Calculated properties

| formula | space group | theory | calculated band gap [eV] |
|---|---|---|---|
| germanium tetrafluoride | C2/c | HSE06+D3 | 8.3 |